Computed values

compound; symmetry; case; method; remark; electron affinity χ [eV]
Bi2BrI5; Cm; sheet, 4 layers; PBE+D3(BJ); doubtful; 4.3
InSc4N5(110) slab; I4/mmm, No. 139; 9.0 Å thick; r2SCAN; -; 2.7